r2SCAN+rVV10 predicts that Li(NH3)Br (space group Pmn21) has a calculated monolayer Eg,dir − Eg of 0.00 eV, an ionisation energy of a free-standing layer of 5.62 eV, a vacuum potential step across an isolated monolayer of 0.00 eV, a calculated Eg(monolayer) − Eg(bulk) of -0.30 eV and an areal magnetization of an isolated monolayer of 0 μB per nm². r2SCAN+D3 gives TaHS2 (space group Cm) a calculated monolayer Eg,dir − Eg of 0.00 eV, an ionisation energy of a free-standing layer of 4.90 eV, a vacuum potential step across an isolated monolayer of 1.57 eV, a calculated Eg(monolayer) − Eg(bulk) of 0.77 eV and an areal magnetization of an isolated monolayer of 0 μB per nm². r2SCAN+rVV10 gives CuNbS3 (space group C2/m) a calculated monolayer Eg,dir − Eg of 0.01 eV, an ionisation energy of a free-standing layer of 6.08 eV, a vacuum potential step across an isolated monolayer of 0.00 eV, a calculated Eg(monolayer) − Eg(bulk) of 0.20 eV and an areal magnetization of an isolated monolayer of 0 μB per nm². r2SCAN+D4 predicts that RhOBr (space group Pmmn) has a calculated monolayer Eg,dir − Eg of 0.20 eV, an ionisation energy of a free-standing layer of 5.29 eV, a vacuum potential step across an isolated monolayer of 0.00 eV, a calculated Eg(monolayer) − Eg(bulk) of 0.16 eV and an areal magnetization of an isolated monolayer of 0 μB per nm². optB86b-vdW gives LuOBr (space group P4/nmm) a calculated monolayer Eg,dir − Eg of 0.00 eV, an ionisation energy of a free-standing layer of 7.28 eV, a vacuum potential step across an isolated monolayer of 0.00 eV, a calculated Eg(monolayer) − Eg(bulk) of 0.24 eV and an areal magnetization of an isolated monolayer of 0 μB per nm². r2SCAN+rVV10 gives Li2MgF4 (space group R-3m) a calculated monolayer Eg,dir − Eg of 0.14 eV, an ionisation energy of a free-standing layer of 8.53 eV, a vacuum potential step across an isolated monolayer of 0.00 eV, a calculated Eg(monolayer) − Eg(bulk) of 0.21 eV and an areal magnetization of an isolated monolayer of 0 μB per nm². r2SCAN+rVV10 predicts that RhSCl (space group P63mc) has a calculated monolayer Eg,dir − Eg of 0.32 eV, an ionisation energy of a free-standing layer of 6.38 eV, a vacuum potential step across an isolated monolayer of 0.10 eV, a calculated Eg(monolayer) − Eg(bulk) of 0.38 eV and an areal magnetization of an isolated monolayer of 0 μB per nm². r2SCAN+rVV10 predicts that NbS2Cl2 (space group C2/m) has a calculated monolayer Eg,dir − Eg of 0.00 eV, an ionisation energy of a free-standing layer of 5.93 eV, a vacuum potential step across an isolated monolayer of 0.00 eV, a calculated Eg(monolayer) − Eg(bulk) of 0.29 eV and an areal magnetization of an isolated monolayer of 0 μB per nm².